| Compound | Method | Result |
|---|---|---|
| rutile-type CoF2(101)/TiO2(101) [P42/mnm] heterojunction | r2SCAN+rVV10 with HSE06 band edges | band offset VBM(film) − VBM(substrate) 0.287 eV; band offset CBM(film) − CBM(substrate) 1.88 eV |
| trigonal Se(10-10) deposited on tetragonal CuGaSe2(110) | r2SCAN+rVV10 | work of separation 0.294 J/m2; minimum interfacial distance 2.36 Å; interface dipole (ID) -0.0451 eV |